* rhombohedral AlIn₆As₆Sb in R3m, No. 160: AM05 (remark: doubtful: it includes the strain energy of another functional's geometry) ΔEf -0.19 eV atom⁻¹
* hexagonal Ga₃CuPd₂Mg₃ in P6̄2m, No. 189: AM05 ΔEf -0.45 eV atom⁻¹